Within LAK ΔSCF on r2SCAN geometries, an O atom (neighbours Ga at 1.80 Å (which has 4 O), Ga at 1.83 Å (4 O), In at 2.22 Å (4 O); 3.0 Å from the defect) at an O vacancy (charge 0; the missing O was bonded to 1 In and 3 Ga; nearest metals In at 1.8 Å, Ga at 1.9 Å, Ga at 2.3 Å, Ga at 2.3 Å and Ga at 3.2 Å) in amorphous In-Ga-O with In:Ga = 1:2 (remark: not checked against measurements; a learned potential made the glass) is found to have a core-level O 1s binding-energy shift (relative to its element's mean in the defect-free film) of -0.01 eV.
An O atom (neighbours Ga at 1.82 Å (which has 4 O), Ga at 1.84 Å (4 O), Ga at 2.04 Å (4 O); 2.53 Å from the defect) at an O vacancy holding two H (charge 0; as two H on metals; the missing O was bonded to 3 Ga; nearest metals Ga at 1.8 Å, Ga at 1.8 Å, Ga at 2.5 Å, Ga at 3.1 Å and Ga at 3.5 Å) in a-Ga2O3 was studied in r2SCAN ΔSCF (remark: not checked against measurements; a learned potential made the glass), where its core-level O 1s binding-energy shift (relative to its element's mean in the defect-free film) equals -0.59 eV.
An O atom (neighbours Zn at 1.99 Å (which has 4 O), In at 2.04 Å (4 O), In at 2.10 Å (5 O); 2.31 Å from the defect) at an O vacancy (charge +2; the missing O was bonded to 2 In, 1 Ga and 1 Zn; nearest metals In at 2.3 Å, Zn at 2.4 Å, In at 2.4 Å, Ga at 2.7 Å and Zn at 3.2 Å) in melt-quenched amorphous InGaZnO4 (quench rate 3 K/ps) was studied in HSE06 ΔSCF on r2SCAN geometries (remark: not checked against measurements; a learned potential made the glass; without the cell's charged background, about 0.2 eV higher per unit of positive charge), where its core-level O 1s binding-energy shift (relative to its element's mean in the defect-free film) equals 0.42 eV.
An O atom (bonded to 3 Al at 1.78 to 1.97 Å; 2.4 Å from the defect's centre; 1.6 Å into the amorphous Al2O3 from the interface) at an O vacancy (charge 0; 0.3 Å into the amorphous Al2O3 from the interface) in a stack of amorphous Al2O3 capped with amorphous ZrO2 was studied in r2SCAN ΔSCF on HSE06 geometries (remark: atoms' shifts narrowly missed their lab check; one small model of the interface), where its core-level O 1s binding-energy shift (relative to the same atom without the defect) equals 0.10 eV.
F on O's site next to Si on In's site in bixbyite In2O3 (Ia-3) (charge +2, on the In site with 6 O at 2.13 to 2.23 Å, atom: O with 1 Si at 1.69 Å and 2 In at 2.32 to 2.49 Å, 1.7 Å from the defect) was studied in PBEsol ΔSCF on r2SCAN geometries (remark: such values missed their lab check), where its core-level O 1s binding-energy shift (relative to the perfect crystal) equals 1.13 eV.
An O atom (in C2H6InO3; bonded to C, O and In) of the adsorbed product of the step O-InMe2* + O3 → O-InMe(OOOMe)* (earlier: InMe3 binds at O-H and loses Me as CH4) on (101)-oriented α-cristobalite SiO2 with a single-silanol surface concentration of 4.9 × 10¹⁴ cm⁻² (at a coverage of 0.61/nm²) was studied in HSE06 ΔSCF on r2SCAN+rVV10 geometries (remark: not checked against measurements; the product may have lower forms), where its core-level O 1s binding-energy shift (relative to O bonded to O in gaseous O3) equals -2.17 eV.
An O atom (bonded to 1 Si at 1.66 Å and 2 Hf at 2.09 to 2.17 Å; bonded to the added Si; 3.9 Å into the amorphous HfO2 from the electrode's outer plane) at Si on Hf's site (3.1 Å into the amorphous HfO2 from the electrode's outer plane) in a stack of sandwich of non-crystalline HfO2 between TiN(001) slabs (oxygen content raised by 5.2 atoms per nm²) was studied in r2SCAN ΔSCF (remark: atoms' shifts narrowly missed their lab check; one small model of the interface; the stack has a lower, rebuilt form), where its core-level O 1s binding-energy shift (relative to the same atom without the defect) equals 0.76 eV.
Within HSE06 ΔSCF on r2SCAN geometries, an arsenic dopant on an oxygen site (As_O) in monoclinic HfO2 (charge +1, on the O site with 3 Hf at 2.04 to 2.14 Å, atom: O with 1 As at 1.98 Å and 3 Hf at 2.09 to 2.21 Å, 2.0 Å from the defect) (remark: such values missed their lab check) is found to have a core-level O 1s binding-energy shift (relative to the same site in the perfect crystal) of 0.96 eV and a core-level O 1s binding-energy shift (relative to the mean over O's sites in the perfect crystal) of 0.70 eV.
Within r2SCAN ΔSCF, an O atom (neighbours Ga at 1.85 Å (which has 5 O), In at 2.08 Å (6 O), In at 2.13 Å (6 O)) in amorphous In-Ga-Zn oxide (In:Ga:Zn = 2:1:1) (defect-free, quenched sample 2) (remark: not checked against measurements; a learned potential made the glass) is found to have a core-level O 1s binding-energy shift (relative to its element's mean in the defect-free film) of -0.74 eV.
Within LAK ΔSCF on r2SCAN geometries, an O atom (of a hydroxyl; neighbours Ga at 1.93 Å (which has 4 O), In at 2.23 Å (6 O); H at 0.980 Å; 0.98 Å from the defect) at interstitial H (charge +1; as a hydroxyl; nearest metals Ga at 2.5 Å, In at 2.7 Å, Ga at 2.9 Å, Ga at 3.2 Å and In at 3.2 Å) in amorphous In-Ga-O with In:Ga = 3:1 (remark: a learned potential made the glass; without the cell's charged background, about 0.2 eV higher per unit of positive charge) is found to have a core-level O 1s binding-energy shift (relative to its element's mean in the defect-free film) of 2.26 eV.
Within r2SCAN ΔSCF on HSE06 geometries, an O atom (bonded to 1 H at 0.97 Å, 2 Hf at 2.17 to 2.27 Å and 1 Zn at 2.22 Å; bonded to the added H; 1.2 Å into the amorphous HfO2 from the interface) at an O vacancy with added H (charge +1; 0.4 Å into the amorphous HfO2 from the interface) in a stack of amorphous In3GaZn2O8 capped with amorphous HfO2 (remark: atoms' shifts narrowly missed their lab check; one small model of the interface; atoms move off their sites; the passivant doesn't stay bonded at the defect; includes this model's interface dipole) is found to have a core-level O 1s binding-energy shift (relative to the mean line inside the amorphous In3GaZn2O8 without the defect) of 1.31 eV.
An O atom (bonded to 2 H, and to Si of the surface) of intact adsorbed H2O on pristine NiSi(010) in the Pnma setting with b as the smallest lattice parameter (at a coverage of 0.89/nm²) was studied in PBEsol ΔSCF on r2SCAN+rVV10 geometries (remark: not checked against measurements; the thin slab distorts; the surface is metastable, as it has a lower form), where its core-level O 1s binding-energy shift (relative to O bonded to 2 H in gaseous H2O, after adding the adsorbate-free surface's work function) equals -0.99 eV.
An oxygen self-interstitial (O_i) in α-Al2O3 (R-3c) (charge 0, atom: O with 4 Al at 1.84 to 2.05 Å, 3.2 Å from the defect) was studied in r2SCAN ΔSCF (remark: such values missed their lab check), where its core-level O 1s binding-energy shift (relative to the perfect crystal) equals -0.19 eV, its initial-state part of the O 1s shift (relative to the perfect crystal) equals -0.15 eV and its final-state (screening) part of the O 1s shift (relative to the perfect crystal) equals -0.04 eV.
Within HSE06 ΔSCF on r2SCAN+rVV10 geometries, an O atom (bonded to Mo, and to Ga of the surface; one of 2 alike) of intact adsorbed MoO2Cl2 on clean GaAs(110) (at a coverage of 0.74/nm²) (remark: not checked against measurements; less sure, as electrons probably drifted into a level that the hole pulls down) is found to have a core-level O 1s binding-energy shift (relative to O bonded to Mo in gaseous MoO2Cl2) of -2.32 eV.
An O atom (bonded to 2 Ga at 1.79 to 2.01 Å and 1 Zn at 1.95 Å; 3.5 Å from the defect's centre; 1.5 Å into the amorphous In3GaZn2O8 from the interface) at an O vacancy (charge +2; 0.1 Å into the amorphous In3GaZn2O8 from the interface) in a stack of amorphous In3GaZn2O8 capped with amorphous Al2O3 was studied in HSE06 ΔSCF (remark: atoms' shifts narrowly missed their lab check; one small model of the interface; includes a wider rearrangement of the stack; atoms move off their sites), where its core-level O 1s binding-energy shift (relative to the mean line inside the amorphous In3GaZn2O8 without the defect) equals 0.61 eV.
Within r2SCAN ΔSCF on HSE06 geometries, an O atom (bonded to 1 Ga at 1.89 Å, 1 Zn at 1.93 Å and 1 W at 1.97 Å; bonded to the added W; 1.9 Å into the amorphous InGa3Zn2O8 from the interface) at W on Ga's site with added H (charge +3; spin moment 1 μB; 2.7 Å into the amorphous InGa3Zn2O8 from the interface) in a stack of amorphous InGa3Zn2O8 capped with amorphous Al2O3 (remark: atoms' shifts narrowly missed their lab check; one small model of the interface; the mean of any spin-split line; includes a wider rearrangement of the stack; a lower structure may be missing) is found to have a core-level O 1s binding-energy shift (relative to the same atom without the defect) of 0.76 eV.